DFT-r2SCAN gives ZrCo2B2 in P21/m an avg. Bader vol. (Zr) of 11.8 Å3, an avg. Bader vol. (Co) of 11.0 Å3 and an avg. Bader vol. (B) of 8.8 Å3.
DFT-r2SCAN gives Cd2Cs3F7 in No. 139 an avg. Bader vol. (Cs) of 33.8 Å3, an avg. Bader vol. (Cd) of 13.9 Å3 and an avg. Bader vol. (F) of 15.3 Å3.
r2SCAN+rVV10 gives Bi2Mg in No. 63 an avg. Bader vol. (Mg) of 8.3 Å3 and an avg. Bader vol. (Bi) of 38.2 Å3.
DFT-r2SCAN predicts that PtCo2 in No. 62 has an avg. Bader vol. (Co) of 10.3 Å3 and an avg. Bader vol. (Pt) of 17.0 Å3.
DFT-r2SCAN gives LaRhSi2 in Cmcm an avg. Bader vol. (La) of 21.1 Å3, an avg. Bader vol. (Rh) of 20.7 Å3 and an avg. Bader vol. (Si) of 17.7 Å3.
DFT-r2SCAN gives GaAg5Pd6 in No. 71 an avg. Bader vol. (Pd) of 16.5 Å3, an avg. Bader vol. (Ag) of 15.8 Å3 and an avg. Bader vol. (Ga) of 11.5 Å3.
r2SCAN+U predicts that PuCuF6 in No. 2 has an avg. Bader vol. (Cu) of 8.8 Å3, an avg. Bader vol. (Pu) of 16.5 Å3 and an avg. Bader vol. (F) of 15.5 Å3.
r2SCAN+rVV10 predicts that SnInSe3 in No. 162 has an avg. Bader vol. (In) of 17.7 Å3, an avg. Bader vol. (Sn) of 22.5 Å3 and an avg. Bader vol. (Se) of 32.9 Å3.
DFT-r2SCAN predicts that UCuCa2S5 in No. 36 has an avg. Bader vol. (Ca) of 14.3 Å3, an avg. Bader vol. (Cu) of 13.6 Å3, an avg. Bader vol. (U) of 18.4 Å3 and an avg. Bader vol. (S) of 29.8 Å3.
DFT-r2SCAN gives In12Cu7Ca2 in No. 147 an avg. Bader vol. (Ca) of 15.5 Å3, an avg. Bader vol. (Cu) of 18.3 Å3 and an avg. Bader vol. (In) of 22.8 Å3.
r2SCAN+rVV10 gives Cs3Cd2InBr8 in P-3m1 an avg. Bader vol. (Cs) of 43.0 Å3, an avg. Bader vol. (Cd) of 21.6 Å3, an avg. Bader vol. (In) of 27.2 Å3 and an avg. Bader vol. (Br) of 44.4 Å3.
DFT-r2SCAN predicts that alpha-La has an avg. Bader vol. (La) of 37.3 Å3.
DFT-r2SCAN predicts that TiW2Mn in F-43m has an avg. Bader vol. (Ti) of 9.6 Å3, an avg. Bader vol. (W) of 18.6 Å3 and an avg. Bader vol. (Mn) of 12.9 Å3.
r2SCAN+rVV10 predicts that BaCuScTe2S in Cmcm has an avg. Bader vol. (Ba) of 26.4 Å3, an avg. Bader vol. (Cu) of 14.2 Å3, an avg. Bader vol. (Sc) of 11.4 Å3, an avg. Bader vol. (Te) of 38.8 Å3 and an avg. Bader vol. (S) of 26.3 Å3.
DFT-r2SCAN predicts that Y3RuAl3Ge2 in P-62m has an avg. Bader vol. (Y) of 15.6 Å3, an avg. Bader vol. (Ru) of 34.2 Å3, an avg. Bader vol. (Al) of 12.1 Å3 and an avg. Bader vol. (Ge) of 30.4 Å3.
DFT-r2SCAN gives InZnZr in No. 38 an avg. Bader vol. (Zr) of 17.0 Å3, an avg. Bader vol. (Zn) of 18.6 Å3 and an avg. Bader vol. (In) of 23.5 Å3.
r2SCAN+rVV10 gives antifluorite Li2Po an avg. Bader vol. (Li) of 4.2 Å3 and an avg. Bader vol. (Po) of 65.9 Å3.
DFT-r2SCAN gives GaSrGe in No. 187 an avg. Bader vol. (Sr) of 20.4 Å3, an avg. Bader vol. (Ga) of 24.6 Å3 and an avg. Bader vol. (Ge) of 29.4 Å3.
DFT-r2SCAN gives ZnPtPdMg in No. 216 an avg. Bader vol. (Mg) of 5.0 Å3, an avg. Bader vol. (Pd) of 18.9 Å3, an avg. Bader vol. (Pt) of 23.2 Å3 and an avg. Bader vol. (Zn) of 11.5 Å3.
DFT-r2SCAN gives IrRhCr4 in No. 216 an avg. Bader vol. (Cr) of 9.6 Å3, an avg. Bader vol. (Rh) of 15.8 Å3 and an avg. Bader vol. (Ir) of 18.6 Å3.
DFT-r2SCAN predicts that CrWY2Si2C in No. 8 has an avg. Bader vol. (Y) of 14.8 Å3, an avg. Bader vol. (W) of 18.7 Å3, an avg. Bader vol. (Cr) of 12.2 Å3, an avg. Bader vol. (Si) of 21.4 Å3 and an avg. Bader vol. (C) of 14.6 Å3.
DFT-r2SCAN predicts that HfInRbF6 in No. 163 has an avg. Bader vol. (Rb) of 26.7 Å3, an avg. Bader vol. (In) of 30.6 Å3, an avg. Bader vol. (Hf) of 9.8 Å3 and an avg. Bader vol. (F) of 16.2 Å3.
DFT-r2SCAN predicts that InCa2N in No. 63 has an avg. Bader vol. (Ca) of 14.5 Å3, an avg. Bader vol. (In) of 38.1 Å3 and an avg. Bader vol. (N) of 20.7 Å3.
DFT-r2SCAN gives Nb6FeGa2 in P-62m an avg. Bader vol. (Nb) of 16.4 Å3, an avg. Bader vol. (Fe) of 15.8 Å3 and an avg. Bader vol. (Ga) of 17.9 Å3.
DFT-r2SCAN gives CrGdOSe2 in No. 12 an avg. Bader vol. (Gd) of 15.7 Å3, an avg. Bader vol. (Cr) of 10.1 Å3, an avg. Bader vol. (O) of 12.3 Å3 and an avg. Bader vol. (Se) of 25.7 Å3.
DFT-r2SCAN gives CuRhMg5 in No. 63 an avg. Bader vol. (Mg) of 7.6 Å3, an avg. Bader vol. (Rh) of 55.2 Å3 and an avg. Bader vol. (Cu) of 36.8 Å3.
DFT-r2SCAN predicts that ScHf4NbSi4 in P4/m has an avg. Bader vol. (Sc) of 11.6 Å3, an avg. Bader vol. (Hf) of 15.8 Å3, an avg. Bader vol. (Nb) of 18.2 Å3 and an avg. Bader vol. (Si) of 21.1 Å3.
DFT-r2SCAN predicts that Al3Pt4PdLa2 in No. 115 has an avg. Bader vol. (La) of 20.7 Å3, an avg. Bader vol. (Pd) of 19.9 Å3, an avg. Bader vol. (Pt) of 27.4 Å3 and an avg. Bader vol. (Al) of 7.8 Å3.
DFT-r2SCAN gives Sr2Ir3Ge in R-3m an avg. Bader vol. (Sr) of 15.9 Å3, an avg. Bader vol. (Ir) of 22.0 Å3 and an avg. Bader vol. (Ge) of 16.3 Å3.
DFT-r2SCAN gives In2Zn3Y3 in No. 63 an avg. Bader vol. (Y) of 18.2 Å3, an avg. Bader vol. (Zn) of 23.6 Å3 and an avg. Bader vol. (In) of 28.4 Å3.
DFT-r2SCAN gives Ga2Pd in No. 64 an avg. Bader vol. (Pd) of 19.3 Å3 and an avg. Bader vol. (Ga) of 15.5 Å3.
r2SCAN+rVV10 predicts that CdSr2BaBr8 in No. 10 has an avg. Bader vol. (Ba) of 28.6 Å3, an avg. Bader vol. (Sr) of 19.8 Å3, an avg. Bader vol. (Cd) of 17.3 Å3 and an avg. Bader vol. (Br) of 42.2 Å3.